Crystal, Case, Theory, Electron effective mass m* [m0]
cubic BAs, -1.6% isotropic strain within the (111) plane, GFN1-xTB (tight binding), 0.34